Relaxed structures from a DFT study of a neutral Sb atom on As's site in clean InAs(001)-β2(2×4)

They can include metastable forms and reference structures, such as a clean host or a free molecule. Learned potentials proposed many of the starting structures, and made any amorphous part.

A slab (As87H24In76Sb), relaxed in r2SCAN+rVV10 with the first 56 atoms held:
188
Lattice="17.2042 0 0 0 17.2042 0 0 0 27.5" pbc="T T F"
H 0.987 0 6
H 3.314 0 6
H 7.615 0 6
H 9.589 0 6
H 11.916 0 6
H 16.217 0 6
H 3.314 4.301 6
H 5.288 4.301 6
H 7.615 4.301 6
H 11.916 4.301 6
H 13.89 4.301 6
H 16.217 4.301 6
H 0.987 8.602 6
H 3.314 8.602 6
H 7.615 8.602 6
H 9.589 8.602 6
H 11.916 8.602 6
H 16.217 8.602 6
H 3.314 12.903 6
H 5.288 12.903 6
H 7.615 12.903 6
H 11.916 12.903 6
H 13.89 12.903 6
H 16.217 12.903 6
As 2.15 0 6.994
As 6.452 0 6.994
As 10.753 0 6.994
As 15.054 0 6.994
As 2.15 4.301 6.994
As 6.452 4.301 6.994
As 10.753 4.301 6.994
As 15.054 4.301 6.994
As 2.15 8.602 6.994
As 6.452 8.602 6.994
As 10.753 8.602 6.994
As 15.054 8.602 6.994
As 2.15 12.903 6.994
As 6.452 12.903 6.994
As 10.753 12.903 6.994
As 15.054 12.903 6.994
In 2.15 2.15 8.514
In 6.452 2.15 8.514
In 10.753 2.15 8.514
In 15.054 2.15 8.514
In 2.15 6.452 8.514
In 6.452 6.452 8.514
In 10.753 6.452 8.514
In 15.054 6.452 8.514
In 2.15 10.753 8.514
In 6.452 10.753 8.514
In 10.753 10.753 8.514
In 15.054 10.753 8.514
In 2.15 15.054 8.514
In 6.452 15.054 8.514
In 10.753 15.054 8.514
In 15.054 15.054 8.514
As 4.318 2.105 10.05
As 12.926 2.099 10.045
As 0.025 2.163 10.038
As 8.629 2.17 10.045
As 0.024 6.426 10.03
As 8.622 6.419 10.026
As 4.324 6.502 10.027
As 12.924 6.509 10.03
As 4.318 10.704 10.05
As 12.926 10.698 10.045
As 0.024 10.781 10.039
As 8.628 10.788 10.045
As 0.023 15.029 10.031
As 8.623 15.022 10.028
As 4.325 15.105 10.026
As 12.924 15.111 10.03
In 4.351 4.318 11.501
In 12.972 4.313 11.486
In 0.066 8.601 11.541
In 8.667 8.594 11.527
In 4.354 12.919 11.497
In 12.97 12.912 11.484
In 8.68 17.186 11.544
In 0.133 4.296 11.56
In 8.732 4.305 11.576
In 4.414 8.587 11.627
In 13.036 8.594 11.636
In 0.119 12.91 11.574
In 8.742 12.918 11.589
In 0.057 17.193 11.556
In 4.42 17.191 11.623
In 13.034 17.199 11.635
As 6.522 4.298 13.007
As 15.139 4.311 12.995
As 6.524 12.9 13.008
As 15.122 12.93 13.012
As 10.876 4.328 13.069
As 2.248 4.353 13.087
As 2.219 8.553 13.1
As 6.566 8.597 13.127
As 10.814 8.573 13.08
As 15.182 8.589 13.145
As 2.251 12.947 13.08
As 10.889 12.943 13.086
As 2.223 17.162 13.095
As 6.569 17.2 13.13
As 10.829 17.163 13.102
As 15.166 17.181 13.162
In 2.279 2.169 14.526
In 10.803 2.165 14.545
In 2.277 10.766 14.525
In 10.8 10.767 14.541
In 6.539 2.194 14.585
In 15.136 2.212 14.575
In 6.518 6.401 14.582
In 10.83 6.433 14.649
In 15.227 6.383 14.607
In 6.537 10.794 14.583
In 15.141 10.816 14.571
In 6.542 15.003 14.583
In 2.156 6.434 14.718
In 2.161 15.035 14.693
In 10.921 15.034 14.698
In 15.137 14.989 14.657
As 0.139 2.217 16.006
As 12.943 2.177 16.033
As 0.14 10.827 16.008
As 12.943 10.839 16.022
As 4.392 2.219 16.094
As 8.684 2.228 16.099
As 4.383 6.372 16.115
As 8.653 6.364 16.117
As 4.39 10.819 16.092
As 8.683 10.835 16.096
As 4.388 14.975 16.104
As 8.694 14.967 16.11
As 0.03 6.415 16.325
As 0.019 15.015 16.282
As 13.06 15.019 16.294
Sb 13.064 6.412 16.367
In 8.73 -0.002 17.473
In 4.357 8.602 17.48
In 8.722 8.607 17.469
In 4.363 17.202 17.475
In 13.291 0.116 17.603
In 17.015 0.139 17.568
In 16.989 8.771 17.595
In 13.299 8.873 17.703
In 4.454 12.894 17.746
In 17.091 4.144 17.786
In 4.45 4.289 17.754
In 8.628 4.288 17.767
In 13.186 12.791 17.774
In 17.118 12.781 17.764
In 8.634 12.897 17.765
In 13.176 4.032 17.894
As 2.122 0.009 18.915
As 10.96 0.018 18.939
As 2.112 8.611 18.918
As 6.541 8.603 18.898
As 6.545 17.201 18.894
As 10.939 8.645 18.953
As 15.169 0.796 19.341
As 2.235 4.282 19.281
As 10.817 4.266 19.333
As 2.245 12.887 19.276
As 10.843 12.888 19.298
As 6.535 4.283 19.441
As 15.191 9.57 19.391
As 15.16 12.062 19.405
As 6.536 12.886 19.432
As 15.181 3.285 19.452
In 2.892 1.987 20.427
In 2.88 6.601 20.392
In 10.186 6.613 20.411
In 2.888 10.588 20.426
In 2.884 15.204 20.391
In 10.183 15.205 20.4
In 10.148 1.972 20.468
In 10.143 10.61 20.465
In 6.53 1.871 20.739
In 6.533 6.702 20.717
In 6.524 10.481 20.738
In 6.532 15.298 20.713
As 4.445 1.219 22.341
As 4.44 7.342 22.317
As 8.613 7.347 22.331
As 4.441 9.824 22.342
As 4.443 15.942 22.317
As 8.614 15.919 22.328
As 8.593 1.195 22.37
As 8.588 9.828 22.373

A slab (As87H24In76Sb), relaxed in r2SCAN+rVV10 with the first 56 atoms held:
188
Lattice="17.2042 0 0 0 17.2042 0 0 0 27.5" pbc="T T F"
H 0.987 0 6
H 3.314 0 6
H 7.615 0 6
H 9.589 0 6
H 11.916 0 6
H 16.217 0 6
H 3.314 4.301 6
H 5.288 4.301 6
H 7.615 4.301 6
H 11.916 4.301 6
H 13.89 4.301 6
H 16.217 4.301 6
H 0.987 8.602 6
H 3.314 8.602 6
H 7.615 8.602 6
H 9.589 8.602 6
H 11.916 8.602 6
H 16.217 8.602 6
H 3.314 12.903 6
H 5.288 12.903 6
H 7.615 12.903 6
H 11.916 12.903 6
H 13.89 12.903 6
H 16.217 12.903 6
As 2.15 0 6.994
As 6.452 0 6.994
As 10.753 0 6.994
As 15.054 0 6.994
As 2.15 4.301 6.994
As 6.452 4.301 6.994
As 10.753 4.301 6.994
As 15.054 4.301 6.994
As 2.15 8.602 6.994
As 6.452 8.602 6.994
As 10.753 8.602 6.994
As 15.054 8.602 6.994
As 2.15 12.903 6.994
As 6.452 12.903 6.994
As 10.753 12.903 6.994
As 15.054 12.903 6.994
In 2.15 2.15 8.514
In 6.452 2.15 8.514
In 10.753 2.15 8.514
In 15.054 2.15 8.514
In 2.15 6.452 8.514
In 6.452 6.452 8.514
In 10.753 6.452 8.514
In 15.054 6.452 8.514
In 2.15 10.753 8.514
In 6.452 10.753 8.514
In 10.753 10.753 8.514
In 15.054 10.753 8.514
In 2.15 15.054 8.514
In 6.452 15.054 8.514
In 10.753 15.054 8.514
In 15.054 15.054 8.514
As 12.927 2.097 10.047
As 0.022 2.17 10.047
As 0.025 6.415 10.024
As 8.618 6.403 10.018
As 4.325 6.501 10.026
As 12.924 6.509 10.031
As 12.927 10.699 10.045
As 0.023 10.774 10.044
As 0.026 15.039 10.024
As 8.619 15.034 10.019
As 4.325 15.105 10.026
As 12.924 15.11 10.031
As 4.318 2.102 10.051
As 8.633 2.175 10.054
As 4.318 10.705 10.051
As 8.631 10.779 10.05
In 4.353 4.317 11.5
In 12.972 4.31 11.487
In 0.067 8.581 11.537
In 8.661 8.568 11.519
In 4.352 12.921 11.499
In 12.972 12.909 11.486
In 8.682 17.187 11.548
In 0.119 4.302 11.578
In 8.744 4.31 11.593
In 4.417 8.585 11.624
In 13.036 8.599 11.636
In 0.134 12.92 11.557
In 8.726 12.931 11.569
In 0.056 17.196 11.56
In 4.419 17.189 11.626
In 13.036 17.197 11.639
As 6.524 4.295 13.009
As 15.123 4.332 13.019
As 6.522 12.898 13.008
As 15.142 12.952 12.993
As 2.249 4.349 13.086
As 10.892 4.349 13.091
As 10.808 8.529 13.07
As 2.221 8.555 13.096
As 6.567 8.598 13.126
As 15.186 8.56 13.143
As 2.251 12.95 13.084
As 10.869 12.971 13.062
As 10.832 17.149 13.108
As 2.222 17.156 13.1
As 6.569 17.199 13.131
As 15.167 17.172 13.169
In 10.673 10.763 14.44
In 2.278 2.166 14.526
In 10.797 2.163 14.527
In 2.293 10.766 14.524
In 15.236 10.817 14.505
In 6.539 2.192 14.59
In 15.135 2.211 14.566
In 6.541 6.401 14.579
In 6.515 10.793 14.587
In 6.542 15.001 14.582
In 2.151 6.435 14.706
In 10.932 6.434 14.72
In 15.145 6.387 14.673
In 2.152 15.033 14.708
In 10.936 15.028 14.726
In 15.142 14.982 14.678
As 0.137 2.222 16.003
As 12.934 2.198 16.009
As 0.171 10.824 16.017
Sb 12.915 10.803 16.023
As 4.389 2.219 16.095
As 8.688 2.228 16.099
As 4.388 6.375 16.104
As 8.693 6.361 16.11
As 4.386 10.822 16.104
As 8.649 10.83 16.104
As 4.389 14.975 16.107
As 8.695 14.966 16.113
As 0.015 6.417 16.311
As 13.075 6.391 16.326
As 0.016 15.014 16.311
As 13.076 15.032 16.335
In 8.728 -0.001 17.475
In 4.368 8.598 17.481
In 8.734 8.596 17.472
In 4.359 17.202 17.478
In 13.286 0.158 17.602
In 16.998 0.156 17.579
In 17.007 8.759 17.589
In 4.45 4.296 17.746
In 13.321 8.655 17.711
In 13.175 4.137 17.773
In 17.106 4.16 17.775
In 8.633 4.293 17.765
In 17.114 12.764 17.784
In 4.46 12.9 17.753
In 8.638 12.9 17.767
In 13.188 12.838 17.897
As 2.114 0.009 18.917
As 6.543 0.003 18.897
As 10.959 0.003 18.937
As 2.124 8.611 18.919
As 6.552 8.602 18.9
As 10.953 8.589 18.958
As 15.151 0.882 19.335
As 2.239 4.286 19.278
As 10.84 4.284 19.299
As 2.249 12.888 19.283
As 10.825 12.9 19.339
As 15.142 3.374 19.397
As 6.534 4.291 19.431
As 15.203 9.482 19.393
As 6.543 12.893 19.441
As 15.189 11.981 19.453
In 2.895 1.989 20.42
In 10.169 1.988 20.431
In 2.882 6.601 20.396
In 10.168 6.587 20.432
In 2.9 10.59 20.425
In 2.883 15.207 20.395
In 10.17 15.22 20.436
In 10.177 10.58 20.454
In 6.531 1.889 20.732
In 6.531 6.7 20.719
In 6.538 10.484 20.738
In 6.534 15.309 20.721
As 4.45 1.228 22.337
As 8.607 1.246 22.35
As 4.443 7.343 22.32
As 8.601 7.335 22.35
As 4.454 9.824 22.341
As 4.442 15.951 22.319
As 8.603 15.971 22.347
As 8.607 9.816 22.361

A slab (As87H24In76Sb), relaxed in r2SCAN+rVV10 with the first 56 atoms held:
188
Lattice="17.2042 0 0 0 17.2042 0 0 0 27.5" pbc="T T F"
H 0.987 0 6
H 3.314 0 6
H 7.615 0 6
H 9.589 0 6
H 11.916 0 6
H 16.217 0 6
H 3.314 4.301 6
H 5.288 4.301 6
H 7.615 4.301 6
H 11.916 4.301 6
H 13.89 4.301 6
H 16.217 4.301 6
H 0.987 8.602 6
H 3.314 8.602 6
H 7.615 8.602 6
H 9.589 8.602 6
H 11.916 8.602 6
H 16.217 8.602 6
H 3.314 12.903 6
H 5.288 12.903 6
H 7.615 12.903 6
H 11.916 12.903 6
H 13.89 12.903 6
H 16.217 12.903 6
As 2.15 0 6.994
As 6.452 0 6.994
As 10.753 0 6.994
As 15.054 0 6.994
As 2.15 4.301 6.994
As 6.452 4.301 6.994
As 10.753 4.301 6.994
As 15.054 4.301 6.994
As 2.15 8.602 6.994
As 6.452 8.602 6.994
As 10.753 8.602 6.994
As 15.054 8.602 6.994
As 2.15 12.903 6.994
As 6.452 12.903 6.994
As 10.753 12.903 6.994
As 15.054 12.903 6.994
In 2.15 2.15 8.514
In 6.452 2.15 8.514
In 10.753 2.15 8.514
In 15.054 2.15 8.514
In 2.15 6.452 8.514
In 6.452 6.452 8.514
In 10.753 6.452 8.514
In 15.054 6.452 8.514
In 2.15 10.753 8.514
In 6.452 10.753 8.514
In 10.753 10.753 8.514
In 15.054 10.753 8.514
In 2.15 15.054 8.514
In 6.452 15.054 8.514
In 10.753 15.054 8.514
In 15.054 15.054 8.514
As 12.927 2.098 10.046
As 0.023 2.17 10.047
As 0.022 6.427 10.033
As 8.629 6.4 10.018
As 4.317 6.483 10.016
As 12.925 6.51 10.032
As 4.309 10.723 10.04
As 12.928 10.698 10.047
As 0.022 10.772 10.046
As 8.639 10.795 10.042
As 0.023 15.029 10.033
As 8.622 15.022 10.029
As 4.325 15.105 10.028
As 12.924 15.11 10.032
As 4.318 2.102 10.053
As 8.632 2.175 10.054
In 4.351 4.311 11.514
In 12.973 4.311 11.488
In 8.772 8.582 11.485
In 4.351 12.926 11.512
In 12.974 12.912 11.488
In 8.678 17.185 11.546
In 0.119 4.306 11.575
In 8.741 4.308 11.599
In 0.038 8.592 11.558
In 4.322 8.586 11.577
In 13.054 8.596 11.64
In 0.119 12.908 11.575
In 8.742 12.922 11.598
In 0.059 17.194 11.558
In 4.419 17.189 11.629
In 13.034 17.198 11.637
As 6.524 4.257 13.022
As 15.124 4.329 13.019
As 6.524 12.941 13.021
As 15.125 12.933 13.02
As 2.246 4.343 13.091
As 10.891 4.341 13.09
As 2.183 8.556 13.112
As 10.862 8.554 13.108
As 2.246 12.954 13.091
As 10.891 12.952 13.09
As 2.223 17.157 13.104
As 6.569 17.201 13.135
As 10.829 17.156 13.104
Sb 6.572 8.6 13.175
As 15.169 8.574 13.177
As 15.169 17.176 13.164
In 2.281 2.163 14.538
In 10.797 2.161 14.537
In 2.279 10.774 14.534
In 10.798 10.772 14.532
In 6.538 2.17 14.61
In 15.139 2.209 14.569
In 15.139 10.816 14.573
In 6.539 15.027 14.606
In 6.538 6.278 14.687
In 2.15 6.425 14.713
In 10.929 6.424 14.71
In 15.141 6.381 14.673
In 6.537 10.922 14.692
In 2.154 15.038 14.716
In 10.927 15.036 14.714
In 15.141 14.99 14.669
As 0.139 2.217 16.011
As 12.939 2.196 16.013
As 0.139 10.823 16.012
As 12.937 10.802 16.014
As 4.387 2.216 16.116
As 8.692 2.227 16.114
As 4.362 10.848 16.145
As 8.715 10.859 16.141
As 4.383 14.979 16.128
As 8.698 14.969 16.126
As 4.36 6.348 16.157
As 8.72 6.338 16.155
As 0.01 6.411 16.315
As 13.068 6.414 16.314
As 0.011 15.017 16.312
As 13.069 15.019 16.313
In 4.352 -0.001 17.505
In 8.73 -0.001 17.489
In 4.359 8.602 17.493
In 8.723 8.602 17.478
In 13.285 0.145 17.606
In 17.005 0.153 17.592
In 13.285 8.747 17.601
In 17.004 8.755 17.588
In 13.18 4.151 17.769
In 17.104 4.158 17.78
In 4.431 4.274 17.795
In 8.655 4.274 17.803
In 13.181 12.757 17.768
In 17.103 12.765 17.779
In 4.43 12.917 17.795
In 8.655 12.917 17.803
As 2.109 0.01 18.948
As 6.545 0 18.91
As 10.967 0.01 18.944
As 2.112 8.612 18.935
As 6.545 8.602 18.903
As 10.963 8.613 18.931
As 15.149 0.882 19.335
As 2.221 4.276 19.321
As 10.866 4.277 19.325
As 15.148 9.484 19.33
As 2.22 12.898 19.321
As 10.867 12.897 19.324
As 15.14 3.376 19.395
As 15.139 11.979 19.393
As 6.541 4.281 19.451
As 6.541 12.897 19.45
In 2.884 6.602 20.409
In 10.196 6.604 20.408
In 2.894 10.593 20.441
In 10.188 10.592 20.441
In 2.879 15.21 20.43
In 10.203 15.21 20.428
In 2.891 1.984 20.46
In 10.192 1.984 20.461
In 6.542 6.699 20.721
In 6.542 10.486 20.738
In 6.543 15.306 20.734
In 6.543 1.879 20.75
As 4.454 7.346 22.325
As 8.628 7.343 22.327
As 4.462 9.827 22.346
As 8.623 9.825 22.347
As 4.457 15.945 22.342
As 8.628 15.944 22.344
As 4.463 1.223 22.362
As 8.622 1.222 22.363

A slab (As87H24In76Sb), relaxed in r2SCAN+rVV10 with the first 56 atoms held:
188
Lattice="17.2042 0 0 0 17.2042 0 0 0 27.5" pbc="T T F"
H 0.987 0 6
H 3.314 0 6
H 7.615 0 6
H 9.589 0 6
H 11.916 0 6
H 16.217 0 6
H 3.314 4.301 6
H 5.288 4.301 6
H 7.615 4.301 6
H 11.916 4.301 6
H 13.89 4.301 6
H 16.217 4.301 6
H 0.987 8.602 6
H 3.314 8.602 6
H 7.615 8.602 6
H 9.589 8.602 6
H 11.916 8.602 6
H 16.217 8.602 6
H 3.314 12.903 6
H 5.288 12.903 6
H 7.615 12.903 6
H 11.916 12.903 6
H 13.89 12.903 6
H 16.217 12.903 6
As 2.15 0 6.994
As 6.452 0 6.994
As 10.753 0 6.994
As 15.054 0 6.994
As 2.15 4.301 6.994
As 6.452 4.301 6.994
As 10.753 4.301 6.994
As 15.054 4.301 6.994
As 2.15 8.602 6.994
As 6.452 8.602 6.994
As 10.753 8.602 6.994
As 15.054 8.602 6.994
As 2.15 12.903 6.994
As 6.452 12.903 6.994
As 10.753 12.903 6.994
As 15.054 12.903 6.994
In 2.15 2.15 8.514
In 6.452 2.15 8.514
In 10.753 2.15 8.514
In 15.054 2.15 8.514
In 2.15 6.452 8.514
In 6.452 6.452 8.514
In 10.753 6.452 8.514
In 15.054 6.452 8.514
In 2.15 10.753 8.514
In 6.452 10.753 8.514
In 10.753 10.753 8.514
In 15.054 10.753 8.514
In 2.15 15.054 8.514
In 6.452 15.054 8.514
In 10.753 15.054 8.514
In 15.054 15.054 8.514
As 12.927 2.099 10.047
As 0.022 2.171 10.047
As 0.024 6.428 10.033
As 8.613 6.394 10.013
As 4.324 6.504 10.028
As 12.933 6.493 10.021
As 12.935 10.714 10.036
As 0.023 10.77 10.047
As 8.622 10.802 10.038
As 0.023 15.028 10.032
As 8.622 15.024 10.028
As 4.325 15.104 10.028
As 12.924 15.111 10.031
As 4.318 2.103 10.052
As 8.632 2.178 10.054
As 4.317 10.702 10.052
In 4.351 4.319 11.501
In 12.974 4.306 11.5
In 8.575 8.583 11.475
In 4.352 12.918 11.499
In 12.977 12.917 11.495
In 8.677 17.187 11.545
In 0.121 4.307 11.576
In 8.741 4.309 11.603
In 0.08 8.591 11.561
In 4.395 8.586 11.633
In 13.138 8.596 11.584
In 0.122 12.907 11.574
In 8.736 12.925 11.598
In 0.058 17.194 11.558
In 4.418 17.189 11.628
In 13.035 17.199 11.637
As 6.52 4.292 13.014
As 15.127 4.327 13.023
As 6.52 12.903 13.014
As 15.129 12.935 13.021
As 2.249 4.348 13.089
As 10.89 4.316 13.101
Sb 10.823 8.548 13.129
As 2.22 8.554 13.119
As 6.535 8.597 13.138
As 2.25 12.95 13.086
As 10.889 12.995 13.088
As 2.222 17.157 13.102
As 6.569 17.2 13.134
As 10.829 17.157 13.101
As 15.208 8.572 13.177
As 15.168 17.176 13.165
In 10.799 2.144 14.543
In 2.279 2.165 14.532
In 2.278 10.773 14.537
In 6.539 2.189 14.597
In 15.137 2.207 14.574
In 6.541 6.394 14.587
In 6.536 10.8 14.591
In 15.14 10.818 14.571
In 10.789 10.889 14.616
In 6.542 15.005 14.592
In 2.152 6.426 14.719
In 15.144 6.379 14.677
In 2.154 15.034 14.709
In 15.14 14.99 14.673
In 10.93 15.058 14.724
In 10.94 6.316 14.818
As 0.139 2.216 16.011
As 12.941 2.199 16.025
As 0.138 10.823 16.013
As 12.956 10.823 16.043
As 4.39 2.217 16.102
As 8.685 2.228 16.109
As 8.672 6.339 16.15
As 4.39 6.37 16.116
As 4.391 10.823 16.103
As 8.659 10.856 16.138
As 4.387 14.976 16.114
As 8.693 14.968 16.122
As 0.013 6.407 16.32
As 0.015 15.011 16.309
As 13.072 15.019 16.323
As 13.101 6.393 16.363
In 8.718 -0.001 17.483
In 4.359 8.6 17.484
In 8.728 8.6 17.474
In 4.358 17.202 17.488
In 13.29 0.144 17.611
In 17.006 0.147 17.585
In 13.285 8.753 17.616
In 17.002 8.755 17.589
In 13.198 4.13 17.808
In 17.105 4.15 17.787
In 4.45 4.291 17.76
In 8.611 4.275 17.797
In 13.203 12.768 17.8
In 17.109 12.762 17.784
In 4.452 12.898 17.76
In 8.614 12.915 17.797
As 2.116 0.009 18.929
As 6.538 0 18.91
As 10.959 0.009 18.934
As 2.117 8.611 18.925
As 6.544 8.602 18.899
As 10.959 8.612 18.932
As 15.159 0.854 19.345
As 2.239 4.282 19.29
As 10.844 4.277 19.301
As 15.155 9.484 19.344
As 2.241 12.888 19.289
As 10.848 12.892 19.299
As 15.159 3.347 19.42
As 15.162 11.98 19.421
As 6.522 4.278 19.463
As 6.525 12.898 19.462
In 2.894 1.987 20.438
In 10.176 1.984 20.447
In 2.885 6.602 20.4
In 10.189 6.598 20.404
In 2.896 10.59 20.433
In 10.178 10.595 20.437
In 2.883 15.205 20.406
In 10.188 15.206 20.413
In 6.536 6.704 20.723
In 6.535 10.48 20.741
In 6.528 15.31 20.738
In 6.528 1.873 20.757
As 4.446 7.341 22.326
As 8.626 7.343 22.326
As 4.452 9.823 22.346
As 8.619 9.825 22.348
As 4.436 15.947 22.337
As 8.623 15.943 22.337
As 4.443 1.224 22.36
As 8.616 1.221 22.359

A slab (As87H24In76Sb), relaxed in r2SCAN+rVV10 with the first 56 atoms held:
188
Lattice="17.2042 0 0 0 17.2042 0 0 0 27.5" pbc="T T F"
H 0.987 0 6
H 3.314 0 6
H 7.615 0 6
H 9.589 0 6
H 11.916 0 6
H 16.217 0 6
H 3.314 4.301 6
H 5.288 4.301 6
H 7.615 4.301 6
H 11.916 4.301 6
H 13.89 4.301 6
H 16.217 4.301 6
H 0.987 8.602 6
H 3.314 8.602 6
H 7.615 8.602 6
H 9.589 8.602 6
H 11.916 8.602 6
H 16.217 8.602 6
H 3.314 12.903 6
H 5.288 12.903 6
H 7.615 12.903 6
H 11.916 12.903 6
H 13.89 12.903 6
H 16.217 12.903 6
As 2.15 0 6.994
As 6.452 0 6.994
As 10.753 0 6.994
As 15.054 0 6.994
As 2.15 4.301 6.994
As 6.452 4.301 6.994
As 10.753 4.301 6.994
As 15.054 4.301 6.994
As 2.15 8.602 6.994
As 6.452 8.602 6.994
As 10.753 8.602 6.994
As 15.054 8.602 6.994
As 2.15 12.903 6.994
As 6.452 12.903 6.994
As 10.753 12.903 6.994
As 15.054 12.903 6.994
In 2.15 2.15 8.514
In 6.452 2.15 8.514
In 10.753 2.15 8.514
In 15.054 2.15 8.514
In 2.15 6.452 8.514
In 6.452 6.452 8.514
In 10.753 6.452 8.514
In 15.054 6.452 8.514
In 2.15 10.753 8.514
In 6.452 10.753 8.514
In 10.753 10.753 8.514
In 15.054 10.753 8.514
In 2.15 15.054 8.514
In 6.452 15.054 8.514
In 10.753 15.054 8.514
In 15.054 15.054 8.514
As 4.307 2.08 10.037
As 12.928 2.099 10.047
As 0.022 2.173 10.047
As 8.641 2.162 10.042
As 0.023 6.423 10.033
As 8.631 6.436 10.018
As 4.315 6.528 10.012
As 12.925 6.506 10.032
As 12.927 10.7 10.046
As 0.023 10.773 10.047
As 0.023 15.028 10.032
As 8.622 15.021 10.029
As 4.325 15.104 10.029
As 12.924 15.11 10.031
As 4.318 10.706 10.053
As 8.631 10.779 10.054
In 4.245 4.319 11.43
In 8.849 4.316 11.533
In 12.995 4.31 11.491
In 4.354 12.92 11.504
In 12.972 12.912 11.489
In 0.099 4.305 11.582
In 0.057 8.591 11.555
In 4.416 8.594 11.64
In 8.681 8.588 11.554
In 13.037 8.595 11.636
In 0.12 12.908 11.577
In 8.738 12.917 11.591
In 0.057 17.195 11.555
In 4.416 17.183 11.639
In 8.681 17.181 11.553
In 13.037 17.199 11.637
Sb 6.518 4.294 13.027
As 15.124 4.33 13.034
As 6.523 12.898 13.016
As 15.124 12.932 13.018
As 2.217 4.348 13.094
As 10.929 4.346 13.1
As 2.218 8.56 13.106
As 6.569 8.633 13.143
As 10.832 8.558 13.105
As 10.887 12.949 13.087
As 2.25 12.951 13.088
As 2.218 17.154 13.106
As 6.569 17.163 13.142
As 10.832 17.153 13.105
As 15.17 8.574 13.165
As 15.169 17.176 13.165
In 2.283 2.162 14.533
In 10.796 2.159 14.535
In 2.281 10.773 14.537
In 10.797 10.771 14.535
In 15.14 2.206 14.576
In 6.538 10.813 14.607
In 15.14 10.814 14.569
In 6.538 14.982 14.603
In 6.538 2.08 14.691
In 2.153 6.439 14.712
In 10.928 6.439 14.714
In 15.142 6.391 14.676
In 6.539 6.508 14.685
In 2.152 15.031 14.715
In 10.927 15.03 14.714
In 15.141 14.987 14.669
As 0.143 2.218 16.013
As 12.936 2.196 16.016
As 0.139 10.823 16.011
As 12.938 10.802 16.013
As 4.365 2.194 16.145
As 8.712 2.206 16.141
As 4.386 10.824 16.114
As 8.691 10.835 16.111
As 4.382 14.972 16.126
As 8.698 14.961 16.123
As 4.363 6.397 16.157
As 8.717 6.385 16.153
As 0.014 6.415 16.315
As 13.068 6.419 16.317
As 0.011 15.015 16.313
As 13.069 15.018 16.313
In 4.333 8.62 17.525
In 8.748 8.62 17.508
In 4.331 17.181 17.526
In 8.749 17.182 17.509
In 13.289 0.144 17.605
In 17.001 0.153 17.59
In 13.288 8.751 17.604
In 17.001 8.758 17.589
In 13.18 4.153 17.77
In 17.106 4.159 17.781
In 4.452 4.293 17.771
In 8.633 4.293 17.78
In 13.181 12.756 17.771
In 17.104 12.763 17.782
In 4.448 12.895 17.771
In 8.637 12.895 17.779
As 6.545 8.607 18.904
As 6.544 17.199 18.904
As 2.093 8.622 18.966
As 10.981 8.622 18.96
As 2.092 17.2 18.967
As 10.983 17.2 18.961
As 15.149 0.881 19.338
As 2.236 4.283 19.299
As 10.852 4.283 19.301
As 15.148 9.484 19.336
As 2.235 12.886 19.301
As 10.852 12.885 19.303
As 15.14 3.375 19.395
As 15.14 11.979 19.397
As 6.54 12.889 19.448
As 6.541 4.287 19.45
In 2.893 1.987 20.447
In 10.19 1.987 20.447
In 2.883 6.601 20.414
In 10.198 6.601 20.412
In 2.878 15.195 20.433
In 10.202 15.194 20.43
In 2.889 10.599 20.463
In 10.192 10.598 20.462
In 6.543 1.874 20.742
In 6.542 6.708 20.724
In 6.542 10.481 20.747
In 6.543 15.305 20.729
As 4.454 7.341 22.332
As 8.631 7.342 22.333
As 4.457 15.947 22.338
As 8.628 15.944 22.34
As 4.461 1.225 22.354
As 8.624 1.223 22.355
As 4.463 9.823 22.358
As 8.621 9.824 22.36
